Computed values

Cu2FeCrO4 (space group P-3m1) | r2SCAN+U | number of electrons in occupied 2p states per O atom 5.1 | oxygen 2p band centre (filled states only, valence band top at zero) -4.71 eV
NiRh2S2 (space group Ibam) | r²SCAN | number of electrons in occupied 3d states per Ni atom 8.8 | mean energy of the filled nickel 3d states measured from the Fermi level -2.33 eV | number of electrons in occupied 4d states per Rh atom 8.2 | mean energy of the filled rhodium 4d states measured from the Fermi level -2.72 eV | number of electrons in occupied 3p states per S atom 4.3 | mean energy of the filled sulfur 3p states measured from the Fermi level -5.91 eV
Nb2VGe6 (space group C222) | r²SCAN | number of electrons in occupied 4p states per Ge atom 2.6 | mean energy of the filled germanium 4p states measured from the Fermi level -4.09 eV
Zn2NiMn3O8 (space group C2/m) | r2SCAN+U | number of electrons in occupied 2p states per O atom 5.2 | oxygen 2p band centre (filled states only, valence band top at zero) -4.53 eV